Computed values

According to r2SCAN ΔSCF on r2SCAN+rVV10 geometries, a surface Ta atom (bonded to 5 N, and to N of the adsorbate; 0.3 Å below the adsorbate-free surface's top heavy atom) beside intact adsorbed NO on adsorbate-free cubic-phase TaN(100) with structural distortion (coverage 0.65 per nm²) (remark: its lab check passed, but had no case like this; the thin slab distorts; the surface is metastable, as it has a lower form; the slab is probably too thin, so it may be 0.4 eV off; a bond of the surface opens) has a core-level Ta 4f7/2 binding-energy shift (relative to the substrate's own line) of 0.20 eV, an initial-state part of the Ta 4f7/2 shift (relative to the substrate's own line) of -0.24 eV and a final-state (screening) part of the Ta 4f7/2 shift (relative to the substrate's own line) of 0.44 eV.